1. Tl3MgCd2F9 [P-3m1]: r²SCAN shifted to the HSE06 gap long-wavelength refractive index 1.76, high-frequency relative permittivity 3.11, n(589 nm) 1.80, birefringence in the long-wavelength limit 0.001, Δn(589 nm) 0.001, Abbe's number 34
2. Pb3CaS4 [Cmmm, No. 65]: r²SCAN shifted to the HSE06 gap + spin-orbit coupling long-wavelength refractive index 3.60, high-frequency relative permittivity 12.9, n(589 nm) 3.85, birefringence in the long-wavelength limit 0.076, Δn(589 nm) 0.115, photon energy hν at the 1 per micron onset of direct absorption 0.40 eV
3. MnNa3Cl6 [P2_1/c, No. 14]: r²SCAN+U shifted to the HSE06 gap long-wavelength refractive index 1.80, high-frequency relative permittivity 3.25, n(589 nm) 1.85, birefringence in the long-wavelength limit 0.146, Δn(589 nm) 0.311, photon energy hν at the 1 per micron onset of direct absorption 1.91 eV
4. VNb4MgO12 [P1, No. 1]: r²SCAN+U shifted to the HSE06 gap long-wavelength refractive index 2.35, high-frequency relative permittivity 5.53, n(589 nm) 2.57, birefringence in the long-wavelength limit 0.111, Δn(589 nm) 0.139, photon energy hν at the 1 per micron onset of direct absorption 1.76 eV
5. La2TeO6 [P321, No. 150]: r²SCAN shifted to the HSE06 gap long-wavelength refractive index 1.89, high-frequency relative permittivity 3.57, n(589 nm) 1.92, birefringence in the long-wavelength limit 0.009, Δn(589 nm) 0.008, Abbe's number 44
6. FeSe2O5 [Pbcn, No. 60]: r²SCAN+U shifted to the HSE06 gap long-wavelength refractive index 2.00, high-frequency relative permittivity 4.01, n(589 nm) 2.07, birefringence in the long-wavelength limit 0.106, Δn(589 nm) 0.117, Abbe's number 19
7. C12H28B10Si2 [C2/m, No. 12]: r²SCAN+rVV10 shifted to the HSE06 gap long-wavelength refractive index 1.70, high-frequency relative permittivity 2.88, n(589 nm) 1.73, birefringence in the long-wavelength limit 0.205, Δn(589 nm) 0.235, Abbe's number 33
8. Cd2MnNbO6 [C2/m]: r²SCAN+U shifted to the HSE06 gap long-wavelength refractive index 2.25, high-frequency relative permittivity 5.08, n(589 nm) 2.34, birefringence in the long-wavelength limit 0.139, Δn(589 nm) 0.161, Abbe's number 18
9. Ba2Mn2Bi2O [P63/mmc]: r²SCAN+rVV10 shifted to the HSE06 gap long-wavelength refractive index 3.20, high-frequency relative permittivity 10.2, n(589 nm) 4.10, birefringence in the long-wavelength limit 0.435, Δn(589 nm) 1.382, photon energy hν at the 1 per micron onset of direct absorption 1.53 eV
10. SnAt2 [P6_3mc, No. 186]: r²SCAN+rVV10 shifted to the HSE06 gap long-wavelength refractive index 2.95, high-frequency relative permittivity 8.69, n(589 nm) 3.53, birefringence in the long-wavelength limit 0.001, Δn(589 nm) 0.130, photon energy hν at the 1 per micron onset of direct absorption 1.90 eV
11. RbBiSiS4 [P21/c]: r²SCAN shifted to the HSE06 gap + spin-orbit coupling long-wavelength refractive index 2.53, high-frequency relative permittivity 6.39, n(589 nm) 2.85, birefringence in the long-wavelength limit 0.179, Δn(589 nm) 0.301, photon energy hν at the 1 per micron onset of direct absorption 2.41 eV
12. SrRaF4 [I4_1/amd, No. 141]: r²SCAN shifted to the HSE06 gap + spin-orbit coupling long-wavelength refractive index 1.50, high-frequency relative permittivity 2.25, n(589 nm) 1.51, birefringence in the long-wavelength limit 0.000, Δn(589 nm) 0.000, Abbe's number 94
13. CrMnNaCl6 [P-31c, No. 163]: r²SCAN+U shifted to the HSE06 gap long-wavelength refractive index 1.81, high-frequency relative permittivity 3.29, n(589 nm) 1.86, birefringence in the long-wavelength limit 0.032, Δn(589 nm) 0.037, Abbe's number 23
14. CaS2C2N2 [C2/c, No. 15]: r²SCAN shifted to the HSE06 gap long-wavelength refractive index 1.99, high-frequency relative permittivity 3.96, n(589 nm) 2.05, birefringence in the long-wavelength limit 0.512, Δn(589 nm) 0.571, Abbe's number 23
15. TbBrCl2 [C2/m]: r²SCAN+rVV10 shifted to the HSE06 gap long-wavelength refractive index 1.78, high-frequency relative permittivity 3.18, n(589 nm) 1.82, birefringence in the long-wavelength limit 0.050, Δn(589 nm) 0.056, Abbe's number 33
16. VOF3 [P2_12_12_1, No. 19]: r²SCAN+rVV10 shifted to the HSE06 gap long-wavelength refractive index 1.91, high-frequency relative permittivity 3.66, n(589 nm) 1.97, birefringence in the long-wavelength limit 0.071, Δn(589 nm) 0.076, Abbe's number 24
17. Mn4MgO8 [Pc, No. 7]: r²SCAN+U shifted to the HSE06 gap long-wavelength refractive index 2.23, high-frequency relative permittivity 4.97, n(589 nm) 2.37, birefringence in the long-wavelength limit 0.120, Δn(589 nm) 0.136, photon energy hν at the 1 per micron onset of direct absorption 2.56 eV
18. UPtRb2O6 [Fm-3m, No. 225]: r²SCAN shifted to the HSE06 gap long-wavelength refractive index 2.47, high-frequency relative permittivity 6.13, n(589 nm) 2.65, Abbe's number 9.9, photon energy hν at the 1 per micron onset of direct absorption 3.16 eV, computed onset–gap separation (E_onset − E_gap) 0.44 eV
19. CuInO(PO4) [Pnma]: r²SCAN shifted to the HSE06 gap long-wavelength refractive index 1.78, high-frequency relative permittivity 3.15, n(589 nm) 1.80, birefringence in the long-wavelength limit 0.078, Δn(589 nm) 0.096, Abbe's number 36
20. Ge3TeSe2 [P2_1/m, No. 11]: r²SCAN+rVV10 shifted to the HSE06 gap long-wavelength refractive index 4.04, high-frequency relative permittivity 16.3, n(589 nm) 4.86, birefringence in the long-wavelength limit 0.233, Δn(589 nm) 0.453, photon energy hν at the 1 per micron onset of direct absorption 1.27 eV
21. Rb3Tl3PbCl8 [R-3m]: r²SCAN+rVV10 shifted to the HSE06 gap long-wavelength refractive index 1.78, high-frequency relative permittivity 3.18, n(589 nm) 1.83, birefringence in the long-wavelength limit 0.011, Δn(589 nm) 0.013, Abbe's number 26
22. ν-DyBO3 [P-1]: r²SCAN shifted to the HSE06 gap long-wavelength refractive index 1.80, high-frequency relative permittivity 3.23, n(589 nm) 1.82, birefringence in the long-wavelength limit 0.098, Δn(589 nm) 0.102, Abbe's number 64
23. PbS3 [P2_1/m, No. 11]: r²SCAN+rVV10 shifted to the HSE06 gap long-wavelength refractive index 3.52, high-frequency relative permittivity 12.4, n(589 nm) 3.41, birefringence in the long-wavelength limit 0.781, Δn(589 nm) 0.221, photon energy hν at the 1 per micron onset of direct absorption 0.69 eV
24. SnAgH2F8 [P-1, No. 2]: r²SCAN+rVV10 shifted to the HSE06 gap long-wavelength refractive index 1.54, high-frequency relative permittivity 2.37, n(589 nm) 1.57, birefringence in the long-wavelength limit 0.184, Δn(589 nm) 0.214, Abbe's number 24
25. NiMg2Na2H6 [Pnma, No. 62]: r²SCAN shifted to the HSE06 gap long-wavelength refractive index 2.10, high-frequency relative permittivity 4.40, n(589 nm) 2.27, birefringence in the long-wavelength limit 0.225, Δn(589 nm) 0.337, photon energy hν at the 1 per micron onset of direct absorption 2.92 eV
26. spinel Cr2CoO4 [Fd-3m, No. 227]: r²SCAN+U shifted to the HSE06 gap long-wavelength refractive index 2.14, high-frequency relative permittivity 4.57, n(589 nm) 2.20, Abbe's number 23, photon energy hν at the 1 per micron onset of direct absorption 3.91 eV, computed onset–gap separation (E_onset − E_gap) 0.03 eV
27. Bi(CO3)F [P-62m]: r²SCAN shifted to the HSE06 gap long-wavelength refractive index 1.98, high-frequency relative permittivity 3.93, n(589 nm) 2.03, birefringence in the long-wavelength limit 0.178, Δn(589 nm) 0.201, Abbe's number 32
28. C10H12Br4CoN2 [P-1]: r²SCAN+rVV10 shifted to the HSE06 gap long-wavelength refractive index 1.73, high-frequency relative permittivity 2.98, n(589 nm) 1.76, birefringence in the long-wavelength limit 0.159, Δn(589 nm) 0.168, Abbe's number 29
29. GaCd2AgS4 [Pmn2_1, No. 31]: r²SCAN shifted to the HSE06 gap long-wavelength refractive index 2.33, high-frequency relative permittivity 5.44, n(589 nm) 2.51, birefringence in the long-wavelength limit 0.025, Δn(589 nm) 0.014, photon energy hν at the 1 per micron onset of direct absorption 2.31 eV
30. ZnNiFeO9P2 [Pnma, No. 62]: r²SCAN+U shifted to the HSE06 gap long-wavelength refractive index 2.67, high-frequency relative permittivity 7.14, n(589 nm) 1.49, birefringence in the long-wavelength limit 0.658, Δn(589 nm) 0.374, photon energy hν at the 1 per micron onset of direct absorption 1.06 eV
31. Rb8HBr3Cl4 [R-3m]: r²SCAN+rVV10 shifted to the HSE06 gap long-wavelength refractive index 1.58, high-frequency relative permittivity 2.49, n(589 nm) 1.60, birefringence in the long-wavelength limit 0.000, Δn(589 nm) 0.000, Abbe's number 35
32. ZrCrO4 [P1, No. 1]: r²SCAN+U shifted to the HSE06 gap long-wavelength refractive index 2.32, high-frequency relative permittivity 5.39, n(589 nm) 2.49, birefringence in the long-wavelength limit 0.125, Δn(589 nm) 0.183, photon energy hν at the 1 per micron onset of direct absorption 2.50 eV